{"formula": "a shorted capacitor of polar (Pca21) ZrO2 (001) between O-ended IrO2(100) electrodes", "case": "8 cation planes thick, rutile IrO2 strained to fit the film, single domain, polarization counted from cubic fluorite, polarized from bottom to top, with one O moved from the film's outermost layer into the electrode at the bottom interface, one per 80 Å², neutral cell, planes counted from the interface that the polarization points away from", "xc": "r²SCAN+rVV10", "remark": "not checked against measurements; an electrode reconstructed; the film didn't stay uniform, so its phase and any polarization are only the starting ones", "out-of-plane polar cation–anion displacement in cation layer 2 [Å]": 0.00, "out-of-plane polar cation–anion displacement in cation layer 3 [Å]": 0.03, "out-of-plane polar cation–anion displacement in cation layer 4 [Å]": 0.03, "out-of-plane polar cation–anion displacement in cation layer 5 [Å]": 0.03, "out-of-plane polar cation–anion displacement in cation layer 6 [Å]": 0.03, "out-of-plane polar cation–anion displacement in cation layer 7 [Å]": 0.08}